{"formula": "a-SiO₂ with F at an areal density of 4.1 × 10¹⁴ cm⁻²", "case": "etch step (*O)SiF3 + FNO(g) → *ONO + SiF4(g) (FNO breaking the last Si-O back bond; once the site has reacted with 1 HF), four-coordinate Si site, Si-F = 1.56/1.57/1.57 Å and Si-O = 1.61 Å in the initial state, 1.61 Å bond dissociates, 1.45 nm² periodic cell", "xc": "RPBE//r2SCAN+rVV10", "remark": "r2SCAN+rVV10 missed its lab check on barriers; a lower path may exist; one patch of a glass that a learned potential made; one site of one small amorphous model; the surface is metastable, as it has a lower form", "activation barrier (from the adsorbed state) [eV]": 1.19, "transition-state energy (relative to the separated reactants) [eV]": 1.21, "reverse barrier (from the adsorbed products) [eV]": 1.19}
{"formula": "Si(001)-(2×1):H", "case": "reaction Si3H8(g) + H* → Si2H5* + SiH4(g) (exchange with a surface group; the molecule's Si atom gives one of its own H atoms to the leaving group, and takes the surface's) at a surface Si atom, 2.36 nm² supercell", "xc": "rev-vdW-DF2//r2SCAN+rVV10", "remark": "not checked against measurements", "activation barrier (from the adsorbed state) [eV]": 1.55, "transition-state energy (relative to the separated reactants) [eV]": 1.10, "reverse barrier (from the adsorbed products) [eV]": 1.66, "overall barrier (largest rise from any state to a later one, desorption included) [eV]": 1.55}